Calculated properties

Formula & Space group & Case & Functional & Electron work function [eV] \\
\hline
ZrWMo & Imma & (301)-oriented surface & r2SCAN & 3.76 \\
RhGaAl2 & P63/mmc & (11-20) surface & r2SCAN & 4.62 \\
Ti3Sn2B4 & P-3m1 & (0001)-oriented surface & PBEsol & 4.78 \\
Rh4CuIn5 & P4/m & (310)-oriented surface & r²SCAN+rVV10 & 4.67 \\
YHfN2 & R-3m & (10-17)-oriented surface & r2SCAN & 2.59 \\
MgPd2Al & Fm-3m & (110)-oriented surface & r2SCAN & 4.40 \\
TiMo2Au & P4_2/mmc & (112)-oriented surface & r2SCAN & 4.25 \\
BaPd & P6_3/mmc & (20-21)-oriented surface & PBEsol & 2.35 \\
Ta3Ni4Be2Si2 & Immm & (121)-oriented surface, nonmagnetic calculation & r2SCAN & 4.65 \\
Na2Ag3MgTe4 & P-3m1 & (01-11)-oriented surface & r2SCAN & 4.77 \\
ZrCuSb2 & Pmmn & (001) surface & r2SCAN & 4.98 \\
La4O4N & R-3m & (0001)-oriented surface & r²SCAN+rVV10 & 2.82 \\
Ti4GeSi3 & P2_1/m & (012)-oriented surface & r2SCAN & 4.06 \\
NiPd2Te2 & Ibam & (010)-oriented surface, nonmagnetic calculation & r2SCAN & 4.64 \\
Na4IrPt6Ga6 & Im-3m & (211) surface & r2SCAN & 3.46 \\
Zr3Ni & Pnma & (120)-oriented surface, nonmagnetic calculation & r2SCAN & 3.50 \\